crystal	space group	method	remark	result	experimental value
CaMgGe4O10	P1	rigid-ion Morse (force field)	-	isotropic shear modulus μ (Hill approximation) 72.95 GPa; Young's modulus E in the Hill approximation 186.5 GPa; ω_max(Γ) of the simulation cell 940.4 cm^-1; VRH Poisson's ratio 0.278; longitudinal wave velocity of the polycrystalline aggregate 7.069 km s⁻¹; polycrystalline shear wave velocity 3.920 km s⁻¹	-
Zn8Se2TeS5	Pm	PET-MAD-S 1.6 (machine-learned potential)	-	isotropic shear modulus μ (Hill approximation) 31.37 GPa; Young's modulus E in the Hill approximation 81.36 GPa; ω_max(Γ) of the simulation cell 324.0 cm^-1; ΔH_mix relative to Zn4SeTe3 (R3m) and Zn4SeS3 (R3m) 23.67 meV/atom; VRH Poisson's ratio 0.297; longitudinal wave velocity of the polycrystalline aggregate 4.808 km s⁻¹	-
Rb3NaMg4F12	Im-3m	SevenNet-0 (machine-learned potential)	-	isotropic shear modulus μ (Hill approximation) 37.84 GPa; Young's modulus E in the Hill approximation 95.06 GPa; ω_max(Γ) of the simulation cell 418.6 cm^-1; ΔH_mix relative to RbMgF3 (Pm-3m) and NaMgF3 (Pm-3m) 2.128 meV/atom; VRH Poisson's ratio 0.256; longitudinal wave velocity of the polycrystalline aggregate 5.602 km s⁻¹	-
β-HgS	-	GGA-PBE	doubtful	isotropic shear modulus μ (Hill approximation) 17.29 GPa; Young's modulus E in the Hill approximation 47.82 GPa; elastic modulus C44 27.53 GPa; polycrystalline shear wave velocity 1.531 km s⁻¹; elastic-constant Debye temperature T_D 173.3 K	C44 = 26.4 GPa (β, 300 K); HgS (cinnabar, P3121): transverse speed of sound = 1.27 km/s; HgS (phase not stated): Debye temperature = 152 K (calorimetric, extrapolated to 0 K)
Li4SiO4	Cmcm	rigid-ion Morse (force field)	-	isotropic shear modulus μ (Hill approximation) 44.23 GPa; Young's modulus E in the Hill approximation 118.2 GPa; ω_max(Γ) of the simulation cell 911.5 cm^-1; VRH Poisson's ratio 0.336; longitudinal wave velocity of the polycrystalline aggregate 8.643 km s⁻¹; polycrystalline shear wave velocity 4.297 km s⁻¹	Li4SiO4 (P21/m): Young's modulus = 138 GPa (ceramic), Poisson's ratio = 0.24 (polycrystal, 293 K, 10% porosity)
Ta2NbW5C2N6	I4mm, tetragonal	PET-OMAD-S (machine-learned potential)	doubtful: it relaxed to a cell whose proportions differ from the given one's by over 8%	isotropic shear modulus μ (Hill approximation) 115.1 GPa; Young's modulus E in the Hill approximation 308.2 GPa; ω_max(Γ) of the simulation cell 732.5 cm^-1; ΔH_mix relative to TaNb3CN3 (P4mm) and TaW3CN3 (P4mm) 26.09 meV/atom; VRH Poisson's ratio 0.338; longitudinal wave velocity of the polycrystalline aggregate 5.684 km s⁻¹	-
VMoPt4	C2/m, monoclinic	MACE-MPA-0 (machine-learned potential)	-	isotropic shear modulus μ (Hill approximation) 121.4 GPa; Young's modulus E in the Hill approximation 316.4 GPa	-
MgCdSnGeO6	R3, rhombohedral	SevenNet-0+D3(BJ) (machine-learned potential)	-	isotropic shear modulus μ (Hill approximation) 57.74 GPa; Young's modulus E in the Hill approximation 154.0 GPa; elastic modulus C11 280.0 GPa; elastic modulus C12 144.5 GPa; elastic modulus C13 94.83 GPa; elastic modulus C33 196.9 GPa	-
W2GeSi3	Amm2	GGA-PBE	-	isotropic shear modulus μ (Hill approximation) 175.6 GPa; Young's modulus E in the Hill approximation 410.2 GPa	-
Al8AsP3Sb4	R3m, rhombohedral	MACE-MPA-0 (machine-learned potential)	-	isotropic shear modulus μ (Hill approximation) 29.06 GPa; Young's modulus E in the Hill approximation 76.10 GPa; elastic modulus C11 110.2 GPa; elastic modulus C12 45.36 GPa; elastic modulus C13 41.34 GPa; elastic modulus C33 122.0 GPa	-
ordered In0.2Ga0.8As	Imm2, orthorhombic	SevenNet-l3i5 (machine-learned potential)	-	isotropic shear modulus μ (Hill approximation) 28.42 GPa; Young's modulus E in the Hill approximation 73.03 GPa; VRH Poisson's ratio 0.285; Vickers hardness (empirical model) 4.291 GPa; longitudinal wave velocity of the polycrystalline aggregate 4.294 km s⁻¹; polycrystalline shear wave velocity 2.355 km s⁻¹	-
CoCu	P63/mmc	SevenNet-0 (machine-learned potential)	-	isotropic shear modulus μ (Hill approximation) 50.58 GPa; Young's modulus E in the Hill approximation 136.3 GPa; elastic modulus C11 235.1 GPa; elastic modulus C12 135.3 GPa; elastic modulus C13 90.10 GPa; elastic modulus C33 241.5 GPa	-
ZnO	F-43m, cubic	rigid-ion Morse (force field)	-	isotropic shear modulus μ (Hill approximation) 37.99 GPa; Young's modulus E in the Hill approximation 105.2 GPa; elastic modulus C11 171.8 GPa; elastic modulus C12 141.4 GPa; elastic modulus C44 68.87 GPa	ZnO (P63mc): Young's modulus = 127 GPa (ceramic, 298 K, extrapolated to zero porosity); ZnO (zincite, P63mc): shear modulus = 44.2 GPa (polycrystal, 298 K, 99% dense, ultrasonic interferometry)
IrCo3Ni2	P-3m1	PET-OMat-S (machine-learned potential)	-	isotropic shear modulus μ (Hill approximation) 108.7 GPa; Young's modulus E in the Hill approximation 279.7 GPa; elastic modulus C11 407.5 GPa; elastic modulus C12 157.4 GPa; elastic modulus C13 113.8 GPa; elastic modulus C33 389.4 GPa	-
HfPtSi2	Pmc2_1, orthorhombic	PET-MAD-S 1.6 (machine-learned potential)	-	isotropic shear modulus μ (Hill approximation) 59.05 GPa; Young's modulus E in the Hill approximation 156.2 GPa; VRH Poisson's ratio 0.323; longitudinal wave velocity of the polycrystalline aggregate 4.538 km s⁻¹; polycrystalline shear wave velocity 2.322 km s⁻¹; elastic-constant Debye temperature T_D 305.5 K	-
ordered Mg0.75Zn0.25O	Pm-3m, cubic	PET-OMat-S (machine-learned potential)	-	isotropic shear modulus μ (Hill approximation) 102.5 GPa; Young's modulus E in the Hill approximation 250.7 GPa; ΔH_mix relative to MgO (Fm-3m) and ZnO (Fm-3m) -5.332 meV/atom; VRH Poisson's ratio 0.223; longitudinal wave velocity of the polycrystalline aggregate 8.187 km s⁻¹; polycrystalline shear wave velocity 4.888 km s⁻¹	-
Cd8Se4TeS3	R3m, rhombohedral	PET-OMAD-S (machine-learned potential)	-	isotropic shear modulus μ (Hill approximation) 14.27 GPa; Young's modulus E in the Hill approximation 39.27 GPa; elastic modulus C11 76.90 GPa; elastic modulus C12 42.74 GPa; elastic modulus C13 38.64 GPa; elastic modulus C33 80.00 GPa	-
In2Ga4As5Sb	Cm, monoclinic	GGA-PBEsol	-	isotropic shear modulus μ (Hill approximation) 32.16 GPa; Young's modulus E in the Hill approximation 81.79 GPa	-
Sn2ZnO3	P2_1/m, monoclinic	r²SCAN+D3(BJ)	-	isotropic shear modulus μ (Hill approximation) 21.03 GPa; Young's modulus E in the Hill approximation 52.73 GPa; VRH Poisson's ratio 0.253	-
TaNbN2	P-6m2	PET-OMat-S (machine-learned potential)	-	isotropic shear modulus μ (Hill approximation) 218.0 GPa; Young's modulus E in the Hill approximation 536.5 GPa; elastic modulus C11 615.7 GPa; elastic modulus C12 192.0 GPa; elastic modulus C13 151.7 GPa; elastic modulus C33 770.8 GPa	-
CoPt2Si6	Immm, orthorhombic	SevenNet-l3i5 (machine-learned potential)	-	isotropic shear modulus μ (Hill approximation) 24.66 GPa; Young's modulus E in the Hill approximation 70.18 GPa; ω_max(Γ) of the simulation cell 338.9 cm^-1	-
ordered AlAs0.5P0.5	P-4m2, tetragonal	GGA-PBE	-	isotropic shear modulus μ (Hill approximation) 43.35 GPa; Young's modulus E in the Hill approximation 109.0 GPa; ΔH_mix relative to AlAs (F-43m) and AlP (F-43m) 8.086 meV/atom; VRH Poisson's ratio 0.257; longitudinal wave velocity of the polycrystalline aggregate 6.652 km s⁻¹; polycrystalline shear wave velocity 3.804 km s⁻¹	-
Na3Li3CdBr8	C2/m, monoclinic	GGA-PBEsol	-	isotropic shear modulus μ (Hill approximation) 11.54 GPa; Young's modulus E in the Hill approximation 29.21 GPa; ω_max(Γ) of the simulation cell 273.1 cm^-1; ΔH_mix relative to Na6CdBr8 (Fm-3m) and Li6CdBr8 (Fm-3m) 17.15 meV/atom	-
Ga2Al2SiO8	Cm, monoclinic	SevenNet-0+D3(BJ) (machine-learned potential)	-	isotropic shear modulus μ (Hill approximation) 86.05 GPa; Young's modulus E in the Hill approximation 220.9 GPa; VRH Poisson's ratio 0.284	-
ordered Sn0.5Ge0.25Si0.25	P3m1, trigonal	GGA-PBE	-	isotropic shear modulus μ (Hill approximation) 27.21 GPa; Young's modulus E in the Hill approximation 68.19 GPa; elastic modulus C11 80.79 GPa; elastic modulus C12 30.31 GPa; elastic modulus C13 22.33 GPa	-
B4Ge	Cm, monoclinic	MACE-MPA-0 (machine-learned potential)	-	isotropic shear modulus μ (Hill approximation) 79.35 GPa; Young's modulus E in the Hill approximation 202.0 GPa; ω_max(Γ) of the simulation cell 839.4 cm^-1; VRH Poisson's ratio 0.273; longitudinal wave velocity of the polycrystalline aggregate 8.057 km s⁻¹; polycrystalline shear wave velocity 4.505 km s⁻¹	-
Ni3In2Bi2	C2/m, monoclinic	PET-OMat-S (machine-learned potential)	-	isotropic shear modulus μ (Hill approximation) 33.09 GPa; Young's modulus E in the Hill approximation 87.71 GPa; VRH Poisson's ratio 0.325; longitudinal wave velocity of the polycrystalline aggregate 3.580 km s⁻¹; polycrystalline shear wave velocity 1.822 km s⁻¹; elastic-constant Debye temperature T_D 225.4 K	-
HfZr3Pt4Ge4	P-43m	PET-OMat-S (machine-learned potential)	-	isotropic shear modulus μ (Hill approximation) 56.58 GPa; Young's modulus E in the Hill approximation 149.8 GPa; ω_max(Γ) of the simulation cell 230.2 cm^-1; ΔH_mix relative to ZrPtGe (F-43m) and HfPtGe (F-43m) -0.528 meV/atom; VRH Poisson's ratio 0.324; longitudinal wave velocity of the polycrystalline aggregate 4.524 km s⁻¹	-
Ta4VC5	Immm, orthorhombic	PET-OMat-S (machine-learned potential)	-	isotropic shear modulus μ (Hill approximation) 175.7 GPa; Young's modulus E in the Hill approximation 442.4 GPa; VRH Poisson's ratio 0.259; longitudinal wave velocity of the polycrystalline aggregate 6.505 km s⁻¹; polycrystalline shear wave velocity 3.712 km s⁻¹; elastic-constant Debye temperature T_D 554.4 K	-
Fe2Co6PdPtNi6	I-42m, tetragonal	EAM (force field)	-	isotropic shear modulus μ (Hill approximation) 60.57 GPa; Young's modulus E in the Hill approximation 162.9 GPa; ω_max(Γ) of the simulation cell 303.6 cm^-1; ΔH_mix relative to FeCo3PtNi3 (P-4m2) and FeCo3PdNi3 (P-4m2) 3.489 meV/atom; VRH Poisson's ratio 0.345; longitudinal wave velocity of the polycrystalline aggregate 5.024 km s⁻¹	-
SiS2O6	P21/c	SevenNet-l3i5 (machine-learned potential)	-	isotropic shear modulus μ (Hill approximation) 31.27 GPa; Young's modulus E in the Hill approximation 73.62 GPa; ω_max(Γ) of the simulation cell 945.4 cm^-1; VRH Poisson's ratio 0.177; longitudinal wave velocity of the polycrystalline aggregate 5.469 km s⁻¹; polycrystalline shear wave velocity 3.425 km s⁻¹	-
Li8Ge2SO7	Pm, monoclinic	SevenNet-0+D3(BJ) (machine-learned potential)	-	isotropic shear modulus μ (Hill approximation) 36.79 GPa; Young's modulus E in the Hill approximation 94.29 GPa; ω_max(Γ) of the simulation cell 728.3 cm^-1; ΔH_mix relative to Li4GeO4 (Cmcm) and Li4GeS4 (Cmcm) 49.36 meV/atom; VRH Poisson's ratio 0.281; longitudinal wave velocity of the polycrystalline aggregate 6.318 km s⁻¹	-